{"formula": "bare Ru(0001)", "case": "reaction HfCp2Me2 → C12H15Hf* + H* (by C-H scission; HfCp2Me2 = bis(cyclopentadienyl)dimethylhafnium) at a full inhibitor layer of pyridine (bound by pyridine → pyridine*; 2.5 per nm²), less one molecule per cell,, 1.57 nm² cell", "xc": "r2SCAN+rVV10", "reacting C-H distance at the transition state [Å]": 1.42, "reacting H-Ru distance at the transition state [Å]": 1.68, "reacting C-Ru distance at the transition state [Å]": 2.10}